{"compound": "layered hexagonal GaN doped with 8.33 cat% Gd, held flat", "system": "ε_xx = ε_yy = 0% referred to the wurtzite phase's (0001) plane, one SQS realization, Ga44Gd4N48", "method": "DFT (LDA)", "remark": "not checked against measurements", "a-axis length [Å]": 3.209, "lattice constant c [Å]": 5.091}